r²SCAN+rVV10 run on initially adsorbate-free p(2×2) buckled-dimer Si0.5Ge0.5(100), bearing 9.8 adsorbed O atoms per nm², 1.23 nm² surface cell (remark: a rebuilt layer, which a real surface needn't reach; from a provisional projection; one random arrangement of the alloy) finished: pre-modification mean ICOHP of intact back-bonds to Ge and Si at surface Si sites that receive 1 added O = -5.25 eV, average ICOHP of intact back bonds to Ge and Si after modification, for surface Si bonded to 1 added O = -5.24 eV